Calculated properties

The In(Cd) defect (site 3 of 4) in MgCd4Zn3S8 (Pm) (1 in 8) was studied in DFT-r2SCAN, where its substitution energy equals 1.1 eV.
Within DFT-PBEsol, Sb substituting for Te in Ag2CdSnTe4 (I-42m) (1 in 16) is found to have a substitution energy of 0.8 eV.
Within DFT-HSE06, a (100)-oriented K3NiO2 surface (P42/mnm) (12.0 Å film) (remark: doubtful) is found to have a computed band gap of 1.1 eV.
a (100)-oriented LaScTiIr2 surface (I-4m2) (4.3 Å film) was studied in vdW-DF, where its density of states within about 0.2 eV of the Fermi level equals 0.984 states/eV per atom.